{"compound": "amorphous In-Ga-Zn oxide (In:Ga:Zn = 2:1:3)", "system": "defect-free", "method": "LAK on r²SCAN geometries", "remark": "such values missed their lab check; a learned potential made the glass", "per-sample mean magnitude of the ¹⁷O nuclear quadrupole coupling constant C_Q, averaged across 7 quenched samples [MHz]": 2.93, "average magnitude of the ¹⁷O quadrupole coupling constant C_Q, lowest of 7 melt-quenched structures [MHz]": 2.76, "largest site-averaged ¹⁷O C_Q magnitude among 7 quenched models [MHz]": 3.01, "1σ scatter of the mean absolute C_Q = e²qQ/h of ¹⁷O over 7 quenched samples [MHz]": 0.09, "average absolute ⁶⁷Zn quadrupole coupling constant C_Q over 7 quenched models [MHz]": 21.6, "mean size of the quadrupole coupling C_Q of ⁶⁷Zn, lowest of 7 quenched samples [MHz]": 19.2}
{"compound": "gallium zinc oxide (amorphous, 5 Ga per 1 Zn)", "system": "102 O atoms, pristine, quenched model 7", "method": "HSE06 on r²SCAN geometries", "remark": "such values missed their lab check; a learned potential made the glass", "mean absolute C_Q(¹⁷O) (all sites) [MHz]": 5.39, "⟨abs(C_Q)⟩ of ¹⁷O over the 92 sites with 3 metal–O bonds each [MHz]": 5.60, "⟨abs(C_Q)⟩ of ¹⁷O over the 9 sites with 4 metal–O bonds each [MHz]": 3.26}